Computed values

| crystal | space group | case | functional | remark | result | lab value |
|---|---|---|---|---|---|---|
| monoclinic Au5Ga2Ge2 | C2/m | - | HSE06 | - | DOS near EF (about ±0.4 eV) 0.296 states/eV per atom | - |
| Zr3NiCu2Al3 | P31m | neutral Cu-on-Zr antisite, 27-atom cell, from the pure elements | PET-MAD-S 1.6 (machine-learned potential) | - | formation energy E_f 2.4 eV | - |
| hexagonal Ag2CO3 | P-6 | - | DD-r2SCANH | - | calculated widest band gap in the vicinity of the Fermi level 2.874 eV; calculated electronic gap between occupied and empty levels 2.874 eV | Ag2CO3 (monoclinic, P21/m): band gap = 2.5 eV |
| (100) orthorhombic RbAgO2 surface | Cmcm | 4.6 Å slab | HISS | - | E_vac − E_CBM 1.5 eV | - |
| Ag2In | Pnma | (010) surface, 8.4 Å film | GGA-PBEsol | doubtful | DOS near EF (about ±0.2 eV) 0.300 states/eV per atom | - |
| (100) tetragonal Y5Bi4Te surface | I4/m | 9.8 Å slab | GGA-PBEsol | - | work function Φ 3.7 eV | - |
| orthorhombic NiSn4 | Ccce | - | GGA-PBEsol | - | DOS near EF (about ±0.4 eV) 0.416 states/eV per atom | - |
| (11-20) hexagonal NbPtGe surface | P-6m2 | 8.6 Å slab | GGA-PBEsol | - | work function Φ 4.8 eV | - |
| tetragonal Ti6MoCu | I4/mmm | - | EAM (force field) | doubtful: it relaxed to a cell whose proportions differ from the given one's by over 8% | K0 120 GPa | - |
| (11-20) hexagonal TiCuAl surface | P-6m2 | 4.2 Å slab | LDA | - | work function Φ 4.5 eV | - |
| tetragonal In4GaAs4N | I4/m | - | PET-MAD-S 1.6 (machine-learned potential) | doubtful: the cell and its end members may not have kept one structure | alloy formation enthalpy from the I4/m parent compounds In4GaN5 and In4GaAs5 95.75 meV atom⁻¹ | - |
| cubic TiRhP | F-43m | - | PET-OMAD-S (machine-learned potential) | - | volume 15 Å3/atom | - |
| Ba3Mg3CuAu2 | P-62m | - | mBEEF | doubtful: it includes the strain energy of another functional's geometry | alloy formation enthalpy from the P-62m parent compounds BaMgAu and BaMgCu 6.466 meV atom⁻¹ | - |
| LiCaN | P42/mmc | neutral Ca vacancy, 24-atom cell | r²SCAN | - | max. atomic spin moment ms 0.353 Bohr magnetons | - |
| monoclinic ZrTiSn2S8 | P2/m | Cl substituting for S (ClS) (next to 2 Sn and 1 Ti), 1/16 substitution | r2SCAN+D3(BJ) | - | DOS near EF (about ±0.4 eV) 0.154 states/eV per atom | - |
| tetragonal ScZn2Ga2 | I4/mmm | Si substituting for Ga (SiGa), 1/10 substitution | GAM | - | DOS near EF (about ±0.4 eV) 0.269 states/eV per atom | - |
| (100) tetragonal Ti2RhSi2 surface | P4/mbm | 12.2 Å slab | r2SCAN+SOC | - | surface formation energy 2.3 J m⁻² | - |
| HfSnO4 | P2/c | (010) surface, 11.5 Å film | r2SCAN+D3(BJ) | - | ionization energy 7.4 eV | - |
| (110) tetragonal CoPt4Zn surface | P4/mmm | 7.7 Å slab | r²SCAN | - | DOS near EF (about ±0.2 eV) 0.709 states/eV per atom; spin polarisation of the electronic states near the Fermi level -23.80 %; max. atomic spin moment ms 2.282 Bohr magnetons | - |
| CaPd2In7 | I4/mmm | (100) surface, 4.6 Å film | r2SCAN+SOC | - | work function Φ 3.9 eV | - |
| tetragonal W8Sn | I4/mmm | - | GGA-PBEsol | - | enthalpy of formation 0.1 eV/atom | - |
| tetragonal ZrWAg | P4/nmm | - | GGA-PBEsol | doubtful: the cell's symmetry or starting geometry may have kept it from a lower structure | DOS near EF (about ±0.4 eV) 0.652 states/eV per atom | - |
| Pb5Se2Te3 | R-3m | (11-20) surface, 6.7 Å film | r2SCAN+rVV10 | - | ionization energy 4.5 eV | - |
| monoclinic Rb2SrZn2Se2S2 | Cm | - | MACE-MPA-0 (machine-learned potential) | - | K0 24 GPa | - |
| SnGeSiO6 | P312 | (11-20) surface, 9.6 Å film | GGA-PBEsol | - | ionization energy 7.8 eV | - |
| CaCo2As2 | Cmme | - | GGA-PBEsol | - | lattice parameter a 5.721 Å; cell length b 5.725 Å; cell parameter along the c axis 9.369 Å | - |
| rhombohedral InGa3Al4P8 | R3m | - | B3LYP | - | calculated widest band gap in the vicinity of the Fermi level 2.481 eV; calculated electronic gap between occupied and empty levels 2.481 eV | - |
| (110) tetragonal Mn2Fe3Pt2Ni3 surface | P4mm | 3.7 Å slab | r²SCAN | not the ground state | total magnetic moment per atom 2.1 μ_B/atom | - |
| hexagonal TiNi3Ge2 | P63/mmc | Sn substituting for Ge (SnGe), 1/12 substitution | TM | - | DOS near EF (about ±0.4 eV) 0.704 states/eV per atom | - |
| cubic RhNiAuIn | F-43m | - | HSE06 | - | DOS near EF (about ±0.4 eV) 0.270 states/eV per atom | - |
| monoclinic ordered Si0.5Ge0.3Sn0.2 | Cm | - | GGA-PBEsol | - | calculated Eg 0.0 eV | - |
| SiSn | Fmmm | neutral Sn vacancy, 32-atom cell | BEEF-vdW | - | DOS near EF (about ±0.4 eV) 0.227 states/eV per atom | - |